DFT results

At the r²SCAN level, triclinic Cu2WO4 (P-1, triclinic) shows an n-type DOS effective mass of 5.9 m_e, a conduction-band effective DOS at 300 K of 3.6e+20 cm⁻³, an energy separation to the next conduction band of 0.00 eV, a hole effective mass of 9.4 m_e, a density-of-states mass m_d* for holes of 8.7 m_e and a valence band effective density of states N_v at 300 K of 6.5e+20 cm⁻³.

According to r²SCAN, monoclinic LiUNbO6 (P21/c, monoclinic) has a conduction-band effective mass along c of 1.1 m_e and an effective electron mass in the b direction of 1.3 m_e.

At the r2SCAN+rVV10 level, triclinic C6H4Cl5NSTe2 (P-1, triclinic) shows a size of the S NMR quadrupolar coupling C_Q of 16.3 MHz and a highest S NQR frequency of 8.31 MHz.

According to r²SCAN, tetragonal Ba2MgAu4Al3 (P-4m2, tetragonal) has a cell volume per atom of 23 Å³/atom.

At the r2SCAN+U level, monoclinic Na2Cr(CO3)(SO4) (P21/m, monoclinic) shows a size of the S NMR quadrupolar coupling C_Q of 3.63 MHz and a highest S NQR frequency of 2.03 MHz.

At the r2SCAN+rVV10 level, triclinic C6H16Cl2P2Sn (P-1, triclinic) shows a C45 of 1.5 GPa, a C46 of 1.6 GPa and a C56 of 0.2 GPa.

At the r²SCAN level, tetragonal Y2Ni3CuAl4 (P-4m2, tetragonal) shows a 4d-projected electron count per Y site in the occupied bands of 2.1, an occupied Y 4d band center relative to the Fermi level of -2.31 eV, a 3d-projected electron count per Ni site in the occupied bands of 8.9, an occupied Ni 3d band center relative to the Fermi level of -1.94 eV, a 3d-projected electron count per Cu site in the occupied bands of 9.7 and an occupied Cu 3d band center relative to the Fermi level of -3.67 eV.

At the r2SCAN+rVV10 level, Cs3GaAs2 (P21/c) shows a centre of gravity of the occupied As 4s states with respect to the top of the valence band of -9.52 eV, a 4p-projected electron count per As site in the occupied bands of 4.3 and a centre of gravity of the occupied As 4p states with respect to the top of the valence band of -1.29 eV.